| Compound | System | Theory | Remark | log10(equilibrium coverage) of the molecularly adsorbed species at 250 °C, as a fraction of sites and with reactions neglected |
|---|---|---|---|---|
| a-Si$_{3}$N$_{4}$ slab terminated by NH$_{2}$ (4.3 nm⁻²) and NH (4.3 nm⁻²) | diethyl sulfide adsorbed, supercell area 1.16 nm², p$_{gas}$ = 10 Pa | transition-state theory on ωB97M-V//r2SCAN+rVV10 | not checked against measurements; one patch of a glass that a learned potential made; the slab has a lower form | -6.1 |